Formula	Symmetry	System	Method	Remark	Result	experimental value
Cu1 La2 O12 Se4	P2_1/c	-	r2SCAN+U	-	mass per unit volume 4.70 g/cm3; energy above the lowest-energy combination of other phases -20 meV atom⁻¹	-
Cs7 Sb1 Se12 Sn7	R3	-	rev-vdW-DF2	-	V/N 37.8 Å³ per atom	-
Ru3Se5F2	Cm	-	r2SCAN+rVV10	-	theoretical band gap 0.00 eV	-
Ir1 O5 Sr3	P-1	-	r2SCAN	-	V/N 14.7 Å³ per atom	-
CaBe(CO3)2	P-421m	-	r2SCAN	-	V/N 13.3 Å³ per atom	-
O3 Sr1 Tc1	Cmc2_1	-	r2SCAN	-	E_form -2.41 eV/atom	-
Cr1 F2 Mn1 O1	P1	-	r2SCAN+U	-	mass per unit volume 4.13 g/cm3; energy above the lowest-energy combination of other phases 101 meV atom⁻¹	-
Co3 V5 Y1	Pmm2	-	r2SCAN	the magnetic order is undecided	largest site-resolved magnetic moment 1.78 Bohr magnetons; spontaneous magnetization 0.09 T; absolute value of the spin polarization at E_F 2 %; energetic preference for ferromagnetism over the lowest-lying alternative ordering -31 meV per magnetic atom	-
Ag1 Pt2 S3	P-3m1	-	GW (G₀W₀@r2SCAN)	-	theoretical band gap 0.61 eV	-
Cd5 Hg3 Pd5 S3	Pmmm	-	r2SCAN+rVV10	-	net spin moment 0.00 Bohr magnetons per atom	-
Fe2 O3	P-31c	-	r2SCAN+U	-	largest site-resolved magnetic moment 4.00 Bohr magnetons; spontaneous magnetization 1.09 T; energetic preference for ferromagnetism over the lowest-lying alternative ordering -161 meV per magnetic atom	Fe2 O3 (α, corundum, R-3c): ordered moment 5 μB (for Fe, approximate, neutron diffraction); Fe2 O3 (γ, Fd-3m): saturation magnetisation 0.5 T (powder, single-domain recording particles)
B4 C3 V3 W2	P-6m2	-	r2SCAN	-	bulk modulus 333 GPa	-
Cs4SiTe4	P-43m	-	diffusion Monte Carlo on cohesion (with LDA's fixed nodes, against r2SCAN)	-	diffusion Monte Carlo correction to the cohesive energy 0.11 eV/atom	-
BaLa2O4	Fd-3m	-	r2SCAN	-	theoretical min. direct gap 3.95 eV	-
Co6 Ta1 Ti1 (111)	Fm-3m	-	r2SCAN	-	surface energy 2.47 J/m2	-
Co2MnO5(OH)	Pmn21	(010) surface	r2SCAN	-	surface energy 1.11 J/m2	-
H30 Li6 Mn5 Nb4	I4	-	PBEsol+DMFT at 600 K with a fixed double counting, paramagnetic	-	paramagnetic DMFT band gap 0.0 eV; mass enhancement m*/m from DFT+DMFT 1.27; linear specific-heat coefficient γ (DMFT, per f.u.) 55.1 mJ/(mol K²); max. local √⟨m_z²⟩ (DMFT) 1.72 Bohr magnetons; DMFT persistent local moment 0.41 Bohr magnetons	-
Fe6 Ir3 Ni1 (0001)	R3m	-	r2SCAN	-	surface energy 2.31 J/m2	-
Li6 Si1 Ti1	R-3m	-	r2SCAN	-	mass per unit volume 1.46 g/cm3; energy above the lowest-energy combination of other phases 121 meV atom⁻¹; E_coh 2.45 eV/atom; Fermi-level density of states 0.45 per eV per atom	-
Sc2TiAl	I4/mmm	-	r2SCAN	-	largest site-resolved magnetic moment 1.22 Bohr magnetons; spontaneous magnetization 0.00 T; absolute value of the spin polarization at E_F 0.00 %; energetic preference for ferromagnetism over the lowest-lying alternative ordering -83 meV per magnetic atom	-
C1 Eu1 Ni3 Sm4	Cmcm	-	PET-OMat, harmonic, on a structure that the potential relaxed and DFT didn't	-	minimum optical mode frequency at Γ from a machine-learning force field (MLFF, imaginary modes negative) -201 cm⁻¹; maximum phonon frequency at Γ from a machine-learned interatomic potential (no NAC) 448 cm⁻¹; phonon ω_min over cell-doubling q (ML potential, < 0 if imaginary) -201 cm⁻¹; most negative phonon frequency (MLIP, 0 if no imaginary modes) -201 cm⁻¹; phonon ω_max (MLIP) 448 cm⁻¹	-
Sb2SiTe5	P-1	-	r2SCAN+rVV10	-	theoretical band gap 0.47 eV	-
Ni1 O5 Sr3	P-1	-	r2SCAN+U	-	net spin moment 0.00 Bohr magnetons per atom	-
S	P2_1	-	rev-vdW-DF2	-	mass per unit volume 1.94 g/cm3	density 2.002 g/cm³ (β, from unit cell)
S7 Sb4 Te1 Tl4 (001)	P1	-	r2SCAN+rVV10	-	surface energy 0.27 J/m2	-
Mo4 N5 Y1	P4/mmm	-	r2SCAN+rVV10	-	E_form -0.90 eV/atom	-
Mo2 Si1 Ti1 (212)	P4_2/mmc	-	r2SCAN	-	vacuum work function 3.88 eV	-
BaSbS2F	Pnma	-	HSE06+D3	-	theoretical min. direct gap 1.01 eV; mass per unit volume 4.79 g/cm3; energy above the lowest-energy combination of other phases 43 meV atom⁻¹	-
orthorhombic CaF2	-	-	the RPA on two polymorphs	-	random-phase approximation (RPA) correction to the energy with respect to the initial structure 0.0 meV atom⁻¹; RPA relative energy (starting structure as zero) 0.0 meV atom⁻¹	-
I6 Nb2 O5 W1	C2	-	r2SCAN	-	optical dielectric constant calculated with r2SCAN 7.03	-
RbOsO4	I41/a	-	HSE06	-	theoretical min. direct gap 1.94 eV	-
Mg3 Mn2 N4	Pnma	-	r2SCAN	-	net spin moment 0.00 Bohr magnetons per atom	-